Calculated properties

| Formula | Space group | experiment | Functional | Calculated minimum direct energy gap [eV] |
|---|---|---|---|---|
| HgS | No. 59 | HgS (hexagonal, P3121): band gap = 2.0 eV (300 K) | sX-LDA | 0.619 |